According to VASP (PBE), (2/3 NC + 1/3 CF3)/3C-SiC(111) (Si face, ε = +3%) (remark: counted from the hydrogen-terminated face) has an induced surface stress Δσ_s of -8.60 N/m. According to rev-vdW-DF2, Ti2CF2 in R-3m has a net magnetization of 0.00 μB/atom.